Calculated properties

GaPt2Mn [Fm-3m, no. 225]
functional: GGA-PBEsol
net magnetization: 1.01 μ_B/atom

Sn2Fe9Si [Immm, no. 71]
functional: DFT-LDA
net magnetization: 1.31 μ_B/atom

Fe3Al [Fm-3m], +3.6% biaxial strain in the (111) plane
functional: DFT-LDA
net magnetization: 1.59 μ_B/atom
lab value: unstrained Fe3Al (Fm-3m): saturation moment per atom = 1.3 μB

MnFe2Si [Fm-3m], -0.8% biaxial strain in the (110) plane
functional: MVS
net magnetization: 1.63 μ_B/atom
lab value: unstrained MnFe2Si (L2_1, Fm-3m): saturation moment per atom = 0.583 μB